DFT results

monoclinic HfZrS$_2$Te$_2$ in Cm, 2D sheet, thickness of 2 layers | r2SCAN+D3(BJ)-ATM+SOC | ionization energy 5.02 eV
CaAuAs in P63mc, (11-20) surface, 11.0 Å film | HISS | ionization energy 4.30 eV
(0 0 1) α-cristobalite beryllium fluoride surface, film thickness 5.0 Å | HSE12 | ionization energy 11.48 eV
WMoS$_3$Se, 2D sheet | DFT (PBEsol) (remark: doubtful) | ionization energy 5.47 eV
Sr2FeTaO6 in P21/c, (010) surface, 8.4 Å film | r2SCAN+rVV10 (remark: not the ground state) | ionization energy 5.25 eV
GeO$_2$ (germanium oxide), thin film exposing the (001) face, thickness ≈ 10 Å | DFT (PBEsol) | ionization energy 7.65 eV
ZrNbNO3 in P21, (100) surface, 14.9 Å film | HISS | ionization energy 8.38 eV
(1 1 0) cubic Ba$_2$AuSb surface in Fm$\bar{3}$m, film thickness 8.6 Å | r2SCAN meta-GGA | ionization energy 3.20 eV
(0 1 0) orthorhombic Na$_2$PtS$_2$ surface in Immm, film thickness 16.5 Å | HISS+SOC | ionization energy 5.75 eV
(1 0 0) monoclinic MnBiS$_2$Br surface in C2/m, film thickness 12.5 Å | HISS (remark: not the ground state) | ionization energy 5.47 eV
(11$\bar{2}$0) trigonal BaV$_2$F$_6$ surface in P$\bar{3}$1m, film thickness 11.0 Å | HISS (remark: not the ground state) | ionization energy 5.32 eV
(1 0 0) stannite Cu$_2$HgSiTe$_4$ surface in I$\bar{4}$2m, film thickness 6.1 Å | HSE06 hybrid DFT | ionization energy 5.39 eV
(1 0 0) orthorhombic Pb$_3$SeTe$_2$ surface in Pmmn, film thickness 8.9 Å | r2SCAN meta-GGA | ionization energy 4.84 eV
orthorhombic TlF (thallous fluoride) in Pbcm, 2D sheet, 1 layer thick | DFT-LDA | ionization energy 6.08 eV
AgBGeO4 in I-4, (100) surface, 9.7 Å film | DFT (PBEsol) | ionization energy 5.41 eV
monoclinic Ga$_3$SeS$_2$ in Cm, 2D sheet, thickness of 2 layers | DFT-LDA (remark: doubtful) | ionization energy 5.72 eV
orthorhombic UO$_3$ (uranyl oxide) in P2$_1$2$_1$2$_1$, (1 0 0) slab, film thickness 5.2 Å | r2SCAN meta-GGA | ionization energy 8.03 eV
(11$\bar{2}$0) rhombohedral CdZn$_3$Se$_2$Te$_2$ surface in R3m, film thickness 4.2 Å | DFT (PBEsol) | ionization energy 5.57 eV
AlSCl in P3m1, sheet, 1 layer | r2SCAN meta-GGA (remark: doubtful) | ionization energy 8.19 eV
monoclinic NiS$_2$ (nickel disulfide) in P2$_1$/c, 2D sheet, 1 layer thick | optB88-vdW | ionization energy 5.50 eV
AlN in P42/mnm, (110) surface, 13.1 Å film | HSE12s | ionization energy 6.57 eV; vs observed: AlN (P63mc): ionisation energy = 9.5 eV (air-exposed epitaxial film, unchanged after sputter and anneal, synchrotron ARUPS)
(0 0 1) monoclinic InSnI$_3$ surface in C2/m, film thickness 11.6 Å | DFT-LDA | ionization energy 5.71 eV
(1 0 0) orthorhombic TiCoGe surface in Pnma, film thickness 6.1 Å | HSE06 hybrid DFT | ionization energy 3.33 eV
(0 1 0) orthorhombic Ba$_3$MgGe$_2$ surface in Ibam, film thickness 23.0 Å | LAK | ionization energy 2.16 eV
(1 0 0) orthorhombic Ag$_2$S$_3$ surface in Fdd2, film thickness 12.0 Å | HISS | ionization energy 6.44 eV
(10$\bar{1}$0) rhombohedral Pb$_2$Sn$_2$SeTe$_3$ surface in R$\bar{3}$m, film thickness 6.4 Å | HSE12 | ionization energy 4.74 eV
ScSbTe in Pnma, (001) surface, 14.5 Å film | DFT (PBEsol) | ionization energy 4.21 eV
(0 1 0) monoclinic MgCdSeTe surface in Cc, film thickness 8.8 Å | r2SCAN meta-GGA | ionization energy 6.07 eV
Lu2ZrO5 in Cmcm, (001) surface, 16.1 Å film | HSE06 hybrid DFT | ionization energy 5.50 eV
(1 1 0) monoclinic CdSnO$_2$ surface in P2$_1$/m, film thickness 8.3 Å | r2SCAN meta-GGA | ionization energy 4.94 eV
(1 0 0) monoclinic CaBiS$_2$Cl surface in C2/m, film thickness 19.7 Å | DFT (PBEsol) | ionization energy 5.37 eV
BaGaGeH in P3m1, (11-20) surface, 4.3 Å film | DFT-LDA | ionization energy 3.51 eV